Calculated properties

bare (100) face of Si with tilted dimers in p(2×2) periodicity, recoil ejection of Si from the surface, kick 25° from the outward normal at a random open azimuth to the Si atom, which has 3 Si-Si bonds to the surface and is outermost, 1.18 nm² cell at 0 K / PBEsol on r2SCAN geometries (remark: the same calculation in r2SCAN missed its lab check on differences between elements' cohesive energies) / energy required to fully detach neutral Si without re-optimisation of any atomic positions: 6.44 eV